DFT-PBEsol run on α-cristobalite SiO2(101) with 4.9 single silanols per nm², band of the Hf-O stretch of OH bonded to Hf and Zn (one mode per cell) at the reacting site after the step Hf-O-H* + ZnEt2 → Hf-O-ZnEt* + C2H6 (earlier: HfCl4 binds at O-H and loses Cl as HCl, then H2O replaces the grafted group's Cl with OH, releasing HCl (three times)), 1.6 nm² cell (remark: not checked against measurements; another conformer than in r2SCAN+rVV10; the product may have lower forms; rough, from few k-points) finished: IR intensity per cell summed over both in-plane directions = 240 km/mol